| Formula | Symmetry | Functional | Formation energy [eV atom⁻¹] |
|---|---|---|---|
| Mn2VBr6 | C2/m | r²SCAN+U+rVV10 | -1.24 |
| ZrMoCr | Imma | r2SCAN | 0.01 |
| Au$_2$Pt$_{15}$La$_2$ | No. 166 | r2SCAN | -0.49 |
| AlMn$_8$V$_3$ | No. 156 | r2SCAN | 0.04 |
| AuSb | No. 63 | r²SCAN+rVV10 | 0.02 |
| IrRh | No. 12 | r2SCAN | 0.04 |
| Al$_9$FeLa | No. 194 | r2SCAN | -0.26 |
| K3BiO3 | I-43m | r2SCAN | -1.52 |
| Al$_6$Fe$_6$Zr | No. 71 | r2SCAN | -0.35 |
| NbLa$_3$Sb$_5$ | No. 193 | r²SCAN+rVV10 | -1.08 |
| Hf2Ta4Ge3C3 | C2/c | r2SCAN | -0.65 |
| La7Zn3N2 | Cmmm | r2SCAN | -0.65 |
| ZnIr2Te4 | Fd-3m | r²SCAN+rVV10 | -0.32 |
| PbC$_4$N$_6$ | No. 62 | r2SCAN | 0.29 |
| Au$_5$Pt | No. 65 | r2SCAN | 0.03 |
| Cu14AuZn | Amm2 | r2SCAN | -0.01 |